Ca₃Hf₃MoN₈ (No. 166) was studied in DFT (r2SCAN), where its nearest-neighbour bond length d(Mo–N) equals 2.06 Å, its nearest-neighbour bond length d(Hf–N) equals 2.20 Å and its nearest-neighbour bond length d(Ca–N) equals 2.45 Å.
Within DFT (r2SCAN), Ca₅Au₆Zn (No. 71) is found to have an intensity reflection coefficient at 450 nm of 56 %, an intensity reflection coefficient at 550 nm of 60 %, an intensity reflection coefficient at 633 nm of 61 % and an intensity reflection coefficient at 650 nm of 62 %.
Ba₃Ti₃O₈ (No. 2) was studied in r2SCAN+U, where its energy separation to the next valence band of the same spin equals 0.38 eV.
Nb₃BrCl₇ (No. 8) was studied in r2SCAN+rVV10, where its n(Nb 4d) per atom summed over filled states equals 3.7, its centre of gravity of the occupied Nb 4d states with respect to the top of the valence band equals -3.41 eV, its n(Br 4p) per atom summed over filled states equals 5.0, its centre of gravity of the occupied Br 4p states with respect to the top of the valence band equals -5.53 eV, its n(Cl 3p) per atom summed over filled states equals 5.3 and its centre of gravity of the occupied Cl 3p states with respect to the top of the valence band equals -4.95 eV.